Computed values

Calculations on the reaction GeH4(g) → GeH3* + H* (dissociative adsorption) at two bonded surface atoms (bare Si and bare Si) on H-covered Si(110) surface, apart from the reacting sites (1.25 nm² surface cell) with r2SCAN+rVV10 yield a zero-point correction to the activation barrier (from the adsorbed state) of -0.02 eV, a zero-point correction to the transition-state energy (relative to the separated reactants) of 0.01 eV, a zero-point correction to the adsorption energy before reaction of 0.03 eV and a zero-point correction to the reaction energy (from the separated reactants to the product) of 0.07 eV.
With r2SCAN+rVV10, we obtain for the etch step (*O)2SiF2 + HF(g) + H2O(g) → (*O)SiF3 + *OH + H2O(g) (HF breaking the Si-O back bond, with H2O as the proton's relay) on amorphous SiO2 with an OH coverage of 4.1 nm⁻² (starting geometry around one Si atom: Si-F bonds of 1.58 and 1.58 Å, Si-O bonds of 1.59 and 1.61 Å, in a cell of 1.45 nm²) (remark: one patch of a glass that a learned potential made; one site of one small amorphous model; the reference surface relaxed to a lower form; the surface is metastable, as it has a lower form) a zero-point correction to the activation barrier (from the adsorbed state) of 0.00 eV, a zero-point correction to the transition-state energy (relative to the separated reactants) of 0.16 eV, a zero-point correction to the co-adsorption energy of both molecules before reaction of 0.17 eV and a zero-point correction to the reaction energy (from the separated reactants to the separated products) of 0.08 eV.
Calculations on the reaction H(g) + H* → H2(g) (abstraction by a radical) at a surface C atom on H-saturated 4H-SiC(000-1) (0.98 nm² surface cell) with r2SCAN+rVV10 yield a zero-point correction to the activation barrier (from the adsorbed state) of -0.06 eV, a zero-point correction to the transition-state energy (relative to the separated reactants) of -0.05 eV, a zero-point correction to the adsorption energy before reaction of 0.01 eV and a zero-point correction to the reaction energy (from the separated reactants to the separated products) of -0.02 eV.
With r2SCAN+rVV10, we obtain for the etch step (*N)2SiF2 + HF(g) → (*N)SiF3 + *NH (HF breaking the Si-N back bond, with a neighbouring group of the surface as the proton's relay; once the site has reacted with 1 HF; the site also has a dative bond to *NH) on non-crystalline Si3N4 with surface concentrations [NH2] = 4.3 nm⁻² and [NH] = 4.3 nm⁻² (at the Si that starts bonded to F at 1.64, F at 1.68, N at 1.86, N at 1.96 and N at 1.97 Å, whose 1.86 Å bond breaks, 1.16 nm² cell) (remark: one patch of a glass that a learned potential made; one site of one small amorphous model; the surface is metastable, as it has a lower form) a zero-point correction to the activation barrier (from the adsorbed state) of 0.06 eV, a zero-point correction to the transition-state energy (relative to the separated reactants) of 0.07 eV and a zero-point correction to the adsorption energy before reaction of 0.02 eV.
With r2SCAN+rVV10, we obtain for the reaction H2(g) + Br* → H* + HBr(g) (exchange with a surface group; the two bonds swap partners) at a surface Ge atom on Ge(111) surface covered with adsorbed bromine (1.25 nm² surface cell) a zero-point correction to the activation barrier (from the adsorbed state) of -0.08 eV, a zero-point correction to the transition-state energy (relative to the separated reactants) of 0.05 eV and a zero-point correction to the reaction energy (from the separated reactants to the separated products) of 0.06 eV.
Calculations on the reaction B2H6(g) → BH3* + BH3(g) (dissociative adsorption) at two bonded surface atoms (bare Ge and bare Ge) on otherwise H-covered Si(110) (1.25 nm² cell) with r2SCAN+rVV10 (remark: the saddle covers only part of the step) yield a zero-point correction to the activation barrier (from the adsorbed state) of -0.09 eV and a zero-point correction to the transition-state energy (relative to the separated reactants) of -0.07 eV.
With r2SCAN+rVV10, we obtain for the reaction H2(g) + CH3* → H* + CH4(g) (exchange with a surface group; the molecule's H atom bonds to the surface group's C atom, and the rest of the molecule stays on the surface) at a surface Ga atom on otherwise clean GaN(10-10) surface (neighbouring N atom carrying H, lateral cell area 1.32 nm²) a zero-point correction to the activation barrier (from the adsorbed state) of -0.01 eV, a zero-point correction to the transition-state energy (relative to the separated reactants) of 0.09 eV, a zero-point correction to the adsorption energy before reaction of 0.10 eV and a zero-point correction to the reaction energy (from the separated reactants to the separated products) of 0.15 eV.
With r2SCAN+rVV10, we obtain for the reaction NH3 → NH2* + H* (dissociative adsorption) on α-Al2O3(0001) with no adsorbates (1.37 nm² surface cell) a zero-point correction to the activation barrier (from the adsorbed state) of -0.10 eV, a zero-point correction to the transition-state energy (relative to the separated reactants) of 0.04 eV, a zero-point correction to the adsorption energy before reaction of 0.13 eV and a zero-point correction to the reaction energy (from the separated reactants to the product) of 0.07 eV.